Within DFT-PBEsol, YScIn2N4 (space group P2/m, no. 10) (remark: doubtful) is found to have a hole mass (harmonic mean over directions) of 0.414 m_e.

MgBeCd4Se2Te4 (space group C2, no. 5) (-1% [010] uniaxial strain) was studied in PBE0, where its calculated band gap equals 2.41 eV.

HfTiRuPtSb2 (space group Cc, no. 9) (+0.8% [010] uniaxial strain) was studied in DFT-PBEsol (remark: without LO-TO splitting), where its top optical phonon equals 252 cm-1.

InSi2 (space group R-3m) was studied in HSE12s, where its lowest optical phonon at the zone centre (negative if imaginary) equals 31.73 cm⁻¹.

Within BEEF-vdW, Cd3Ga3Bi3SeS2 (space group Cm, no. 8) is found to have a volume of 31.2 Å³/atom.

Within DFT-r2SCAN, Ru2CuAl (space group Pmmm, no. 47) is found to have a density of states within about 0.2 eV of the Fermi level of 1.308 states/eV per atom and a mean Fermi velocity of 3.399 10⁵ m/s.

Ga4PAsSb2 (space group I-4) was studied in DFT-PBEsol, where its bulk modulus equals 63 GPa.

Hg2PI2 (space group P-1) was studied in rVV10 (remark: without LO-TO splitting), where its top optical phonon equals 401 cm-1.